Calculated properties

## clean (010)-oriented NiSi surface (Pnma convention, b shorter than a and c), surface Ni atom (bonded to 4 Si, and to C and Zn of the adsorbate; 0.2 Å above the adsorbate-free surface's top heavy atom) beside reacted ZnEt2 (split into C2H5Zn (on Ni and Si) and C2H5 (on Si)), adsorption density 0.44 nm⁻²
r2SCAN ΔSCF on r2SCAN+rVV10 geometries results
remark: its lab check passed, but had no case like this; the thin slab distorts; the surface is metastable, as it has a lower form; other products may be lower
XPS chemical shift of Ni 2p3/2 from the substrate component: -0.82 eV
initial-state contribution to the Ni 2p3/2 core-level shift relative to the substrate peak: -0.77 eV
final-state relaxation term in BE(Ni 2p3/2) − BE(substrate Ni 2p3/2): -0.05 eV